Computed values

Calculations on the tetragonal (P42/nmc) phase of Hf0.75Zr0.25O2 doped with Gd on 12.5% of cation sites, with 3.12% of the O sites vacant for charge compensation (fully relaxed, single Hf21Zr7Gd4O62 SQS) with r2SCAN+rVV10 (remark: nearer to cubic than to tetragonal) yield an effective coordination number of Gd of 7.8, an average bond distance of Gd to its bonded neighbors of 2.351 Å, an effective coordination number of Hf of 6.7, an average bond distance of Hf to its bonded neighbors of 2.142 Å, an effective coordination number of Zr of 7.1 and an average bond distance of Zr to its bonded neighbors of 2.160 Å.